Simulation summary

- Nb4VMn5 [P4/mmm], (110) surface, 8.5 Å film: r²SCAN (remark: doubtful) DOS within ~0.2 eV of EF 0.682 states/eV per atom, spin polarization ratio near the Fermi energy -5.72 %, largest on-site spin moment 3.162 μ_B
- In6Al7(10-11) surface [R-3m], 14.3-Å-thick slab: HISS (remark: doubtful: it includes the strain energy of another functional's geometry) surface energy γ 0.66 J m-2
- CuInSbS4 [Imma]: HSE DOS within ~0.4 eV of EF 0.242 states/eV per atom
- HfSe4 [P4/mcc]: PET-OMAD-S (machine-learned potential) arithmetic mean of the Voigt and Reuss shear moduli 36.01 GPa, Hill Young's modulus EH 84.21 GPa, second-order elastic constant C11 113.0 GPa, second-order elastic constant C12 20.12 GPa, second-order elastic constant C13 2.06 GPa, second-order elastic constant C33 109.0 GPa
- CsPO2H2(100) surface [Pnma], 12.7-Å-thick slab: sX-LDA electron affinity χ 0.83 eV
- CuAlF6 [R-3], (11-20) surface, 9.7 Å film: GGA-PBEsol VBM depth below vacuum 9.62 eV
- LaFI2, Bi_La defect in a sheet, on 1 of 9 sublattice sites: r²SCAN VBM depth below vacuum 6.81 eV
- Y3Si2 [P4/mbm], neutral Si vacancy, 30-atom cell: HISS DOS within ~0.4 eV of EF 0.623 states/eV per atom
- MnFeSi2 [Fm-3m], Ni substituting for Mn, 1 in 8: r2SCAN-L DOS within ~0.4 eV of EF 0.634 states/eV per atom
- rock-salt tantalum(IV) carbide, Y_Ta defect, on 1 of 16 sublattice sites: MACE-MPA-0 (machine-learned potential) substitution energy 0.62 eV
- Ca6Pt5Ag [Cmmm]: HSE DOS within ~0.4 eV of EF 0.196 states/eV per atom
- Ba2PdGe [R3m], (11-20) surface, 9.0 Å film: r²SCAN DOS within ~0.2 eV of EF 0.781 states/eV per atom
- Mn3Fe4 [R3], Al_Fe defect (site 2 of 2), on 1 of 20 sublattice sites: r²SCAN (remark: doubtful: the cells may be in different spin or electronic states, so their differences needn't come from the stated change) substitution energy -5.95 eV
- MnRh3Ga2 [P-3m1]: SevenNet-0 (machine-learned potential) volume per atom 14.1 Å3/atom
- Pd3Au3Ag3In4Sn2 [R3]: HISS volume per atom 20.0 Å3/atom
- Zr3Au3Cu2 [P-62m], Nb_Zr defect, on 1 of 9 sublattice sites: GGA-PBEsol substitution energy 1.07 eV